Calculated properties

Crystal & Space group & Case & Method & Remark & Result & observed \\
\hline
4H-Ag & P63/mmc & started as P63/mmc & LDA & - & density of states within about 0.2 eV of the Fermi level 0.280 states/eV per atom & - \\
GdLaO$_2$S & P3m1 & +1.5% uniaxial strain along [11-20] & GGA-PBE & - & largest spin moment on one atom 6.773 μB; energy relative to the unstrained cell 1.494 meV/atom; uniaxial stress, positive in tension 1.801 GPa & - \\
Br$_2$N$_2$NbSc & - & isolated sheet & GGA-PBE & doubtful & ionization potential 6.88 eV & - \\
Ge$_2$NiPd$_2$Ru & P$\bar{4}$m2 & -0.5% biaxial strain in the (001) plane & GGA-PBEsol & - & density of states within about 0.2 eV of the Fermi level 0.755 states/eV per atom; energy relative to the unstrained cell 0.464 meV/atom; mean in-plane stress, positive in tension -1.037 GPa & - \\
AlCu & P4/mmm & -2.25% uniaxial strain along [110], other dimensions held & r²SCAN & doubtful: it relaxed to a cell whose proportions differ from the given one's by over 8% & density of states within about 0.2 eV of the Fermi level 0.270 states/eV per atom; mean Fermi velocity 9.329 10⁵ m/s; energy relative to the unstrained cell 5.569 meV/atom; uniaxial stress, positive in tension -6.055 GPa & - \\
HfO$_2$ & I4/m & - & GGA-PBE & doubtful: it includes the strain energy of another functional's geometry & formation energy -3.34 eV/atom & HfO2 (phase not stated): formation enthalpy = -271 kcal/mol (298 K) \\
ordered Sc$_{0.5}$In$_{0.5}$N & R$\bar{3}$m & - & RPBE & - & hole mass (harmonic mean over directions) 0.429 m_e & - \\
MoRh & R-3m & -1% biaxial strain in the (0001) plane & r²SCAN & - & calculated band gap 0.00 eV & unstrained MoRh (phase not stated): band gap = 0 eV (a metal, no gap) \\
L10 FeNi & - & - & AM05 & - & formation energy -0.05 eV/atom & - \\
HfO$_6$SnSr$_2$ & C2/m & at 3 GPa & optB88-vdW & doubtful & electron effective mass 0.41 m_e & - \\
tetragonal HfNbTi$_{2}$O$_{8}$ & P422 & under biaxial strain of -2.4% in the (100) plane, other dimensions fixed & GGA-PBEsol & - & magnetic moment 0.08 μB/atom & - \\
Cu3Au-type Ag$_3$Au & - & - & GGA-PBE & - & volume 17.9 Å³/atom & - \\
CNNbV & R3m & -0.8% biaxial strain in the (0001) plane & PBE+D2 & - & density of states within about 0.2 eV of the Fermi level 0.428 states/eV per atom; mean Fermi velocity 4.594 10⁵ m/s & - \\
CSi$_5$ & P31m & - & PET-OMat-S (machine-learned potential) & - & lowest optical phonon at the zone centre (negative if imaginary) 134.5 cm⁻¹ & - \\
CuNi$_2$Ti & R3m & - & GGA-PBEsol & - & calculated band gap 0.00 eV & - \\
Li2BiNbO6 & R3 & +1.5% uniaxial strain along [0001], other dimensions held & GGA-PBEsol & - & calculated band gap 1.42 eV & - \\